crystal	space group	system	method	remark	result	lab value
Ba2Rh2Si3Ge3	C2, monoclinic	-	rSCAN	-	DOS within ~0.2 eV of EF 0.398 states/eV per atom	-
K3La3S3Te2Se	Cm, monoclinic	-	MACE-MPA-0 (machine-learned potential)	-	speed of sound (shear waves, polycrystal) 2.093 km s⁻¹; Debye temperature from elastic wave velocities 214.4 K	-
B2NP	Pmc21, orthorhombic	(001) in-plane biaxial strain of +3.6%	GFN1-xTB (tight binding)	-	E_strain 39.25 meV per atom; direction-averaged in-plane stress σip (positive for tension) 18.36 GPa	-
MgNbPt2	P4/mmm, tetragonal	-	r²SCAN	-	electron-phonon resistivity at 300 K 10.0 uOhm cm	-
wurtzite cadmium selenide	P63mc, hexagonal	(10-10) in-plane biaxial strain of +1%	HSE06	-	computed band gap Eg 1.50 eV	unstrained CdSe (hexagonal, P63mc): band gap = 1.74 eV
YAlO2S	P4mm	-	LDA	-	volume per atom 14.1 Å³ per atom	-
CaAgMgSi2	I-4m2, tetragonal	keeping the CaAgZnSi2 lattice	HSE06	-	lowest zone-center optical phonon frequency (negative if imaginary) 122.8 cm-1	-
Ag2In	Cm, monoclinic	-	HSEsol	-	computed band gap Eg 0.00 eV	-
Li2CdGeS2Se2	C2, monoclinic	-	r²SCAN	doubtful	hole effective mass mh* harmonically averaged over directions 0.593 mₑ	-
Co2TaSi2	I4/mmm, tetragonal	-	PET-OMat-S (machine-learned potential)	without LO-TO splitting	highest phonon wavenumber at q = 0 (without LO–TO splitting) 542 cm-1	-
LaAu4In	F-43m, cubic	keeping the LaCu4In lattice	PBEsol	-	lowest zone-center optical phonon frequency (negative if imaginary) -49.74 cm-1	-
In3AlP2As2	Amm2	+1.5% uniaxial strain along [001]	r2SCAN+D3(BJ)	-	volume per atom 25.4 Å³ per atom	-
Sc2Al2AsS3	Imm2, orthorhombic	-	r²SCAN	-	volume per atom 18.3 Å³ per atom	-
NbTiC2	Pmmn, orthorhombic	-	PBEsol	-	Debye temperature from elastic wave velocities 861.4 K	-
Ta3W5	Im-3m, cubic	-	HSE06	-	incompressibility 284 GPa	-
Sn2Ge3Se2Te3	R3m, rhombohedral	-	TM	doubtful: it includes the strain energy of another functional's geometry	formation energy -0.19 eV atom⁻¹	-